First-principles data

formula  space group  method  remark  energy of mixing from Nb3Te and Nb3S in the Pm-3n structure [meV/atom]
Nb₆TeS  Pm3̄  DFT-r2SCAN  doubtful: the cell and its end members may not have kept one structure  45.83